Calculated properties

gaseous Ru(acac)(CO), name: (acetylacetonato)(carbonyl)ruthenium; ωB97M-V//ωB97X-D3(BJ) (remark: not checked against measurements; a ground state's spin is unsure); EA (adiabatic): 1.11 eV
gaseous GeH2(PMe3), name: dihydrido(trimethylphosphine)germanium; r2SCAN-D4//ωB97X-D3(BJ) (remark: not checked against measurements; the ion is at best metastable; a dipole-bound anion wouldn't show in this basis); AEA to a weakly bound anionic complex of fragments: -0.14 eV